Computed values

| crystal | space group | theory | remark | result | experiment |
|---|---|---|---|---|---|
| BiFeO3 | R3c | LDA | not the ground state | density of states within about 0.4 eV of the Fermi level 0.563 states/eV per atom; spin polarisation near the Fermi level -54.33 %; largest spin moment on one atom 3.095 μB | ordered moment = 3.8 μB (for Fe, approximate) |
| CeCuSn | P6₃/mmc, No. 194 | GGA-PBEsol | - | density 8.011 g/cm³; mean distance to the nearest neighbour 2.811 Å; lattice constant a 4.515 Å; lattice constant c 7.571 Å; mean distance from Ce to its 12 nearest neighbours 3.221 Å | a = 4.57, c = 7.903 Å (CaIn2 type) |